With PBEsol ΔSCF on r²SCAN+rVV10 geometries, we obtain for a C atom (bonded to 2 H, and to Cl and Si of the surface) of intact adsorbed CH2 on 2×1-reconstructed Si(100) slab with both atoms of every dimer singly Cl-terminated (at a coverage of 0.85/nm²) (remark: not checked against measurements; at best metastable, as a reacted form is lower; less sure, as electrons probably drifted into a level that the hole pulls down) an E_B(C 1s) − E_B(C 1s of C bonded to 4 H in gas-phase CH4) of 0.11 eV.

Calculations on a C atom (in C2H5; bonded to 3 H and C; one of 2 alike) of reacted GaEt3 (split into C2H5Ga (on N) and 2 × C2H5 (on Si)) on bare β-Si3N4(0001) (coverage 0.67 per nm²) with HSE06 ΔSCF on r²SCAN+rVV10 geometries (remark: not checked against measurements; the surface is metastable, as it has a lower form; other products may be lower) yield a C 1s XPS chemical shift vs. C bonded to 3 H and one C in gaseous TEGa of -0.21 eV.

With PBEsol ΔSCF on r²SCAN+rVV10 geometries, we obtain for a C atom (in C6H16HfN2; bonded to 2 H, N and C; one of 2 alike) of the adsorbed product of the step O-H* + O-Hf(NEtMe)3* → (O)2Hf(NEtMe)2* + HNEtMe (earlier: Hf(NEtMe)4 binds at O-H and loses NEtMe as HNEtMe) on amorphous HfO2 surface at a coverage of 6.7 OH per nm² (at a coverage of 0.84/nm²) (remark: not checked against measurements; one small patch, and a learned potential made the glass; the product may have lower forms) a XPS chemical shift of C 1s vs. C bonded to 2 H, N and C in Hf(NEtMe)4(g) of -0.74 eV.

With PBEsol ΔSCF on r²SCAN+rVV10 geometries, we obtain for a C atom (bonded to 2 H, C and Al; one of 3 alike) of intact adsorbed AlEt3 on clean (100) surface of MgO (at a coverage of 0.71/nm²) (remark: not checked against measurements) a core-level shift (CLS) of C 1s relative to carbon bonded to 2 H, one C and one Al in the free AlEt3 molecule of -1.67 eV.

Calculations on a carbon–titanium defect pair (C_Si–Ti_Si) in 4H-SiC (P63mc) (4H polytype, charge 0, on the Si site with 4 C at 1.88 to 1.89 Å, atom: C with 3 Si at 1.86 Å and 1 Ti at 2.02 Å, 2.0 Å from the defect) with PBEsol ΔSCF on r²SCAN geometries (remark: such values missed their lab check) yield a C 1s BE shift referenced to the same crystallographic site in the pristine host of -0.51 eV and a C 1s core-level binding energy shift relative to the average over C sites in the perfect crystal of -0.54 eV.

With RPBE ΔSCF on r²SCAN+rVV10 geometries, we obtain for a C atom (bonded to H, 2 C and Hf; one of 5 alike) of intact adsorbed HfCp(NMe2)3 on clean (100) surface of copper (at a coverage of 0.99/nm²) (remark: not checked against measurements; the hole is probably overscreened in this small cell; a charge-transfer final state, so the main line may lie higher) a core-level C 1s binding-energy shift (relative to C bonded to H, 2 C and Hf in gaseous HfCp(NMe2)3, after adding the adsorbate-free surface's work function) of -0.06 eV.

With HSE06 ΔSCF on r²SCAN+rVV10 geometries, we obtain for a C atom (bonded to O and 2 C, and to N of the surface) of intact adsorbed hexafluoroacetylacetone (enol) on clean (10-10) surface of AlN (at a coverage of 1.08/nm²) (remark: not checked against measurements; at best metastable, as a reacted form is lower) a change in carbon 1s binding energy from that of carbon bonded to O and 2 C in gaseous hexafluoroacetylacetone at heavy-atom distances of 1.31, 1.36 and 1.52 Å of -1.05 eV.

With RPBE ΔSCF on r²SCAN+rVV10 geometries, we obtain for a C atom (in C3H9Si; bonded to 3 H and Si; one of 3 alike) of reacted SiMe3Cl (split into C3H9Si (on O) and Cl (on W)) on W(110), with half a layer of O in threefold hollows (2×1) (coverage 0.88 per nm²) (remark: not checked against measurements; other products may be lower) a vacuum-referenced C 1s binding-energy shift (work function of the adsorbate-free surface added) vs. C bonded to 3 H and Si in gas-phase trimethylsilyl chloride of -1.01 eV.

Calculations on a C atom (in C9H21O3Ti; bonded to H, O and 2 C; one of 3 alike) of reacted Ti(OiPr)4 (split into C9H21O3Ti (on O and Zr) and C3H7O (on Zr)) on bare, unpassivated (-111) surface of the monoclinic polymorph of ZrO2 (at a coverage of 0.56/nm²) with PBEsol ΔSCF on r²SCAN+rVV10 geometries (remark: not checked against measurements; other products may be lower) yield a core-level C 1s binding-energy shift (relative to C bonded to H, O and 2 C in gaseous Ti(OiPr)4) of -0.22 eV.

With PBEsol ΔSCF on r²SCAN+rVV10 geometries, we obtain for a C atom (in C2H5; bonded to 2 H and C, and to Ge of the surface) of reacted ZnEt2 (split into C2H6OZn (with OH from the slab, on O) and C2H5 (on Ge)) on Ge(100)-(2×1):H,OH with one of each on every dimer and all OH along the same edge of the row (at a coverage of 0.78/nm²) (remark: not checked against measurements; other products may be lower) a carbon 1s core-level binding energy shift relative to C with 2 H, C and Zn neighbours in gaseous diethylzinc of -0.89 eV.

Calculations on a C atom (in C3H9Si; bonded to 3 H and Si; one of 3 alike) of reacted SiMe3Cl (split into C3H10OSi (with OH from the slab, with no bond to the surface) and Cl (on Zn)) on hydroxylated wurtzite ZnO(10-10) bearing terminal OH, bridging OH and H2O at 3.0, 3.0 and 3.0 per nm² respectively (at a coverage of 0.75/nm²) with PBEsol ΔSCF on r²SCAN+rVV10 geometries (remark: not checked against measurements; other products may be lower) yield a C 1s core-level shift with respect to C bound to 3 H and Si in gaseous trimethylchlorosilane of -1.38 eV.

Calculations on a C atom (bonded to H and 2 C) of intact adsorbed hexafluoroacetylacetone (enol) on (111)-oriented TiN with one NH on every N site of the next growth layer (at a coverage of 1.08/nm²) with PBEsol ΔSCF on r²SCAN+rVV10 geometries (remark: not checked against measurements; an idealized termination; a bond of the surface opens) yield a core-level C 1s binding-energy shift (relative to C bonded to H and 2 C in gaseous Hhfac, after adding the adsorbate-free surface's work function) of -4.33 eV.

With PBEsol ΔSCF on r²SCAN+rVV10 geometries, we obtain for a C atom (in C2H5Zn; bonded to 2 H, C and Zn) of the adsorbed product of the step ZnEt2 → ZnEt* + Et* on bare TiO2 rutile (110) surface (at a coverage of 0.87/nm²) (remark: not checked against measurements; the product may have lower forms) a carbon 1s core-level binding energy shift relative to C with 2 H, C and Zn neighbours in gaseous diethylzinc of -0.06 eV.

With r²SCAN ΔSCF on r²SCAN+rVV10 geometries, we obtain for a C atom (bonded to 3 H and N) of intact adsorbed HNEtMe on bare Ir(111) (coverage 0.98 per nm²) (remark: not checked against measurements) a core-level C 1s binding-energy shift (relative to C bonded to 3 H and N in gaseous HNEtMe, after adding the adsorbate-free surface's work function) of -0.37 eV, an initial-state part of the C 1s shift (relative to C bonded to 3 H and N in gaseous HNEtMe, after adding the adsorbate-free surface's work function) of 2.02 eV and a final-state (screening) part of the C 1s shift (relative to C bonded to 3 H and N in gaseous HNEtMe, after adding the adsorbate-free surface's work function) of -2.39 eV.

With PBEsol ΔSCF on r²SCAN+rVV10 geometries, we obtain for a C atom (in C10H26MoN3O; bonded to 3 H and N; one of 2 alike) of the adsorbed product of the step O-Mo(NtBu)2(NMe2)* + H2O → O-Mo(NtBu)(NHtBu)(NMe2)(OH)* (earlier: Mo(NtBu)2(NMe2)2 binds at O-H and loses NMe2 as HNMe2) on (101) face of alpha-cristobalite SiO2 carrying 4.9 hydroxyls per square nanometre as single silanols (at a coverage of 0.61/nm²) (remark: not checked against measurements; the product may have lower forms) a C 1s CLS relative to C bonded to 3 H and one N in free bis(tert-butylimido)bis(dimethylamido)molybdenum of 0.37 eV.

Calculations on a C atom (in C4H9O; bonded to O and 3 C) of reacted Hf(OtBu)4 (split into C12H27HfO3 (on O) and C4H9O (on Mo)) on Mo(110)-(2×1) with 0.5 ML of O in threefold hollow sites (at a coverage of 0.55/nm²) with RPBE ΔSCF on r²SCAN+rVV10 geometries (remark: not checked against measurements; other products may be lower) yield a core-level C 1s binding-energy shift (relative to C bonded to O and 3 C in gaseous Hf(OtBu)4, after adding the adsorbate-free surface's work function) of -0.73 eV.

Calculations on a C atom (in C5H5Ru; bonded to H, 2 C and Ru; one of 5 alike) of the adsorbed product of the step RuCp2 → Ru(C5H5)* + C5H5* on clean (111) surface of aluminum (at a coverage of 0.91/nm²) with PBEsol ΔSCF on r²SCAN+rVV10 geometries (remark: not checked against measurements; the product may have lower forms) yield a C 1s core-level shift relative to C bonded to H, 2 C and Ru in gas-phase RuCp2 (adsorbate-free surface's work function added) of -1.36 eV.

With RPBE ΔSCF on r²SCAN+rVV10 geometries, we obtain for a C atom (in C6H5CoO; bonded to H, 2 C and Co, and to Ti of the surface) of the adsorbed product of the step CoCp(CO)2 → Co(C5H5)(CO)* + CO* on clean (0001) surface of titanium (at a coverage of 0.84/nm²) (remark: not checked against measurements; the product may have lower forms) a core-level C 1s binding-energy shift (relative to C bonded to H, 2 C and Co in gaseous CoCp(CO)2, after adding the adsorbate-free surface's work function) of -1.65 eV.

With r²SCAN ΔSCF on r²SCAN+rVV10 geometries, we obtain for a C atom (in C5H14NOSn; bonded to 3 H and N; one of 2 alike) of the adsorbed product of the step O-Sn(iPr)(NMe2)2* + H2O → O-Sn(iPr)(NMe2)(OH)* + HNMe2 (earlier: Sn(iPr)(NMe2)3 binds at O-H and loses NMe2 as HNMe2) on amorphous InGaZnO4 surface at a coverage of 6.9 OH per nm² (at a coverage of 0.86/nm²) (remark: not checked against measurements; one small patch, and a learned potential made the glass; the surface is metastable, as it has a lower form; the product may have lower forms) a core-level C 1s binding-energy shift (relative to C bonded to 3 H and N in gaseous Sn(iPr)(NMe2)3) of -0.36 eV, an initial-state part of the C 1s shift (relative to C bonded to 3 H and N in gaseous Sn(iPr)(NMe2)3) of 0.47 eV and a final-state (screening) part of the C 1s shift (relative to C bonded to 3 H and N in gaseous Sn(iPr)(NMe2)3) of -0.83 eV.

With r²SCAN ΔSCF on r²SCAN+rVV10 geometries, we obtain for a C atom (bonded to 3 H and O) of intact adsorbed MeOH on clean (110) surface of In0.5Ga0.5As (at a coverage of 0.69/nm²) (remark: not checked against measurements; the alloy is an ordered stand-in; less sure, as electrons probably drifted into a level that the hole pulls down) a C 1s XPS chemical shift from C bound to 3 H and one O in gaseous methanol of -0.85 eV and a final-state (screening) part of the C 1s shift (relative to C bonded to 3 H and O in gaseous MeOH) of -2.04 eV.

Calculations on a C atom (bonded to 3 C and Ru; C-C 1.43 to 1.52 Å, C-Ru 2.23 Å) of intact adsorbed (2,4-dimethylpentadienyl)(ethylcyclopentadienyl)ruthenium on clean (110) surface of RuAl (at a coverage of 1.00/nm²) with r²SCAN ΔSCF on r²SCAN+rVV10 geometries (remark: not checked against measurements; partly dissociated, with a bond stretched by over 18%) yield a core-level C 1s binding-energy shift (relative to C bonded to 3 C and Ru in gaseous Ru(EtCp)(dmpd), 1.43, 1.43, 1.50 and 2.15 Å from its heavy neighbours, after adding the adsorbate-free surface's work function) of -1.21 eV, an initial-state part of the C 1s shift (relative to C bonded to 3 C and Ru in gaseous Ru(EtCp)(dmpd), 1.43, 1.43, 1.50 and 2.15 Å from its heavy neighbours, after adding the adsorbate-free surface's work function) of 1.29 eV and a final-state (screening) part of the C 1s shift (relative to C bonded to 3 C and Ru in gaseous Ru(EtCp)(dmpd), 1.43, 1.43, 1.50 and 2.15 Å from its heavy neighbours, after adding the adsorbate-free surface's work function) of -2.50 eV.

Calculations on a C atom (in C5HF6O2, which has no bond to the surface; bonded to H and 2 C) of reacted hexafluoroacetylacetone (enol) (split into C5HF6O2 (with no bond to the surface) and H (on O)) on GaN(0001), with OH on three in four of the top Ga atoms and H2O on the rest (coverage 0.95 per nm²) with PBEsol ΔSCF on r²SCAN+rVV10 geometries (remark: not checked against measurements; the slab has an unscreened polarization field; the surface is metastable, as it has a lower form; other products may be lower) yield a C 1s core-level shift (CLS) referenced to C bonded to H and 2 C atoms in gas-phase hexafluoroacetylacetone (Hhfac) of -2.34 eV.

Calculations on a C atom (bonded to 3 H and C) of intact adsorbed EtSH on bare Si0.5Ge0.5(100), with buckled dimers (p(2×2)) (coverage 0.82 per nm²) with HSE06 ΔSCF on r²SCAN+rVV10 geometries (remark: not checked against measurements; one random arrangement of the alloy) yield a C 1s core-level shift vs. C bonded to 3 H and C in gaseous EtSH of -0.50 eV.

With PBEsol ΔSCF on r²SCAN+rVV10 geometries, we obtain for a C atom (bonded to O and 2 C, and to Pd of the surface; C-O 1.33 Å, C-C 1.47 to 1.53 Å, C-surface Pd 2.12 Å) of intact adsorbed hexafluoroacetylacetone (enol) on clean (111) surface of palladium (at a coverage of 0.95/nm²) (remark: not checked against measurements) a core-level C 1s binding-energy shift (relative to C bonded to O and 2 C in gaseous Hhfac, 1.23, 1.43 and 1.54 Å from its heavy neighbours, after adding the adsorbate-free surface's work function) of -3.27 eV.